DFT results

We ran r2SCAN with a full core hole on an O atom (of a hydroxyl; neighbours In at 2.24 Å (which has 6 O), In at 2.28 Å (5 O), In at 2.33 Å (6 O); H at 1.004 Å; 1.0 Å from the defect) at interstitial H (charge +1; as a hydroxyl; nearest metals In at 2.6 Å, In at 2.6 Å, In at 2.6 Å, In at 2.8 Å and In at 3.2 Å) in amorphous oxide of In and Ga in the atomic ratio 3:1 (spectrum broadened by 1 eV, photon energies calibrated using the experimental ZnO peak) (remark: such values missed their lab check; a learned potential made the glass; includes a lasting rearrangement of the glass) and found that its onset of the O K-edge absorption (where the cross-section reaches 0.25 Mb) is 532.89 eV, its centroid of the O K-edge absorption (over 528 to 548 eV) is 539.33 eV, its peak energy of the O K-edge absorption (1st of 2 peaks) is 534.1 eV and its peak energy of the O K-edge absorption (2nd of 2 peaks) is 539.5 eV.
We ran r2SCAN with a full core hole on the mean spectrum of 64 random O atoms in amorphous In-Ga-Zn oxide (In:Ga:Zn = 1:4:1) (defect-free, 1 eV broadening, energy scale calibrated to ZnO's measured peak) (remark: such values missed their lab check; a learned potential made the glass) and found that its onset of the O K-edge absorption (where the cross-section reaches 0.25 Mb) is 532.41 eV, its centroid of the O K-edge absorption (over 528 to 548 eV) is 538.72 eV and its peak energy of the O K-edge absorption (the only peak) is 534.8 eV.
When an O atom (neighbours Zn at 1.91 Å (which has 4 O), Ga at 1.95 Å (5 O), Zn at 2.01 Å (4 O), Zn at 2.02 Å (5 O)) in amorphous oxide of Ga and Zn in the atomic ratio 1:2 (pristine, quenched model 4, 1 eV broadening, energies calibrated against the measured ZnO peak) is calculated with r2SCAN with a full core hole (remark: such values missed their lab check; a learned potential made the glass), the onset of the O K-edge absorption (where the cross-section reaches 0.25 Mb) is 532.59 eV, the centroid of the O K-edge absorption (over 528 to 548 eV) is 539.05 eV, the peak energy of the O K-edge absorption (1st of 3 peaks) is 534.6 eV, the peak energy of the O K-edge absorption (2nd of 3 peaks) is 538.3 eV and the peak energy of the O K-edge absorption (3rd of 3 peaks) is 541.1 eV.
We ran LAK with a full core hole on r2SCAN geometries on an O atom (neighbours Ga at 1.93 Å (which has 4 O), Ga at 1.93 Å (4 O), Zn at 1.99 Å (4 O), Zn at 2.20 Å (4 O); 2.36 Å from the defect) at an O vacancy (charge +2; the missing O was bonded to 1 In, 2 Ga and 1 Zn; nearest metals In at 2.2 Å, Ga at 2.3 Å, Ga at 2.3 Å, Zn at 2.4 Å and Ga at 3.2 Å) in amorphous In-Ga-Zn oxide (In:Ga:Zn = 1:2:1) (1 eV broadening, energy scale calibrated to ZnO's measured peak) (remark: such values missed their lab check; a learned potential made the glass; includes a lasting rearrangement of the glass) and found that its onset of the O K-edge absorption (where the cross-section reaches 0.25 Mb) is 533.16 eV, its centroid of the O K-edge absorption (over 528 to 548 eV) is 538.29 eV, its peak energy of the O K-edge absorption (1st of 2 peaks) is 535.1 eV and its peak energy of the O K-edge absorption (2nd of 2 peaks) is 546.5 eV.
When an O atom (neighbours Ga at 1.88 Å (which has 4 O), Ga at 1.90 Å (4 O), Ga at 1.94 Å (4 O); 2.56 Å from the defect) at an O vacancy (charge 0; the missing O was bonded to 3 Ga; nearest metals Ga at 1.4 Å, Ga at 1.8 Å, Ga at 2.2 Å, Ga at 2.8 Å and Ga at 3.0 Å) in Ga2O3 in the amorphous state (spectrum broadened by 1 eV, photon energies calibrated using the experimental ZnO peak) is calculated with LAK with a full core hole on r2SCAN geometries (remark: such values missed their lab check; a learned potential made the glass), the onset of the O K-edge absorption (where the cross-section reaches 0.25 Mb) is 532.78 eV, the centroid of the O K-edge absorption (over 528 to 548 eV) is 538.77 eV, the peak energy of the O K-edge absorption (1st of 4 peaks) is 534.5 eV, the peak energy of the O K-edge absorption (2nd of 4 peaks) is 537.8 eV, the peak energy of the O K-edge absorption (3rd of 4 peaks) is 539.2 eV and the peak energy of the O K-edge absorption (4th of 4 peaks) is 542.6 eV.
When an O atom (neighbours Ga at 1.92 Å (which has 5 O), Ga at 1.98 Å (5 O), Zn at 2.04 Å (4 O), In at 2.29 Å (6 O)) in amorphous InGaZnO_x (In/Ga/Zn molar ratio 2/1/1) (pristine, quenched model 8, 1 eV broadening, energies calibrated against the measured ZnO peak) is calculated with r2SCAN with a full core hole (remark: such values missed their lab check; a learned potential made the glass), the onset of the O K-edge absorption (where the cross-section reaches 0.25 Mb) is 532.31 eV, the centroid of the O K-edge absorption (over 528 to 548 eV) is 538.89 eV, the peak energy of the O K-edge absorption (1st of 4 peaks) is 534.0 eV, the peak energy of the O K-edge absorption (2nd of 4 peaks) is 538.3 eV, the peak energy of the O K-edge absorption (3rd of 4 peaks) is 539.7 eV and the peak energy of the O K-edge absorption (4th of 4 peaks) is 542.4 eV.
When an O atom (neighbours In at 2.04 Å (which has 5 O), In at 2.07 Å (4 O), In at 2.25 Å (4 O); 3.54 Å from the defect) at an O vacancy (charge 0; the missing O was bonded to 2 In and 1 Ga; nearest metals In at 1.8 Å, In at 2.3 Å, Ga at 2.6 Å, Ga at 3.0 Å and Ga at 3.3 Å) in amorphous InGaZnO_x (In/Ga/Zn molar ratio 3/2/1) (spectrum broadened by 1 eV, photon energies calibrated using the experimental ZnO peak) is calculated with r2SCAN with half a core hole (remark: such values missed their lab check; a learned potential made the glass; it may ionize in a larger cell), the onset of the O K-edge absorption (where the cross-section reaches 0.25 Mb) is 530.38 eV, the centroid of the O K-edge absorption (over 528 to 548 eV) is 538.13 eV, the peak energy of the O K-edge absorption (1st of 4 peaks) is 532.7 eV, the peak energy of the O K-edge absorption (2nd of 4 peaks) is 536.5 eV, the peak energy of the O K-edge absorption (3rd of 4 peaks) is 543.8 eV and the peak energy of the O K-edge absorption (4th of 4 peaks) is 546.4 eV.
When an O atom (of a hydroxyl; neighbours Zn at 1.89 Å (which has 4 O), Zn at 1.89 Å (4 O); H at 0.992 Å; 0.99 Å from the defect) at interstitial H (charge +1; as a hydroxyl; nearest metals Zn at 2.3 Å, Ga at 2.4 Å, Zn at 2.5 Å, Ga at 2.7 Å and Ga at 3.2 Å) in amorphous oxide of Ga and Zn in the atomic ratio 2:1 (spectrum broadened by 1 eV, photon energies calibrated using the experimental ZnO peak) is calculated with r2SCAN with a full core hole (remark: such values missed their lab check; a learned potential made the glass; includes a lasting rearrangement of the glass), the onset of the O K-edge absorption (where the cross-section reaches 0.25 Mb) is 533.21 eV, the centroid of the O K-edge absorption (over 528 to 548 eV) is 539.73 eV, the peak energy of the O K-edge absorption (1st of 3 peaks) is 538.3 eV, the peak energy of the O K-edge absorption (2nd of 3 peaks) is 540.2 eV and the peak energy of the O K-edge absorption (3rd of 3 peaks) is 545.2 eV.